Calculated properties

| crystal | case | method | remark | energy to remove a neutral F atom to infinity without relaxation [eV] |
|---|---|---|---|---|
| initially bare Si(100), with buckled dimers (p(2×2)), then modified (added F: 3.4 per nm²) | recoil ejection of F from the surface, kick along the outward normal to the F atom, which has 1 F-Si bond to the surface and is outermost, 1.18 nm² cell at 0 K | r2SCAN | this method missed its lab check on differences between elements' cohesive energies | 5.75 |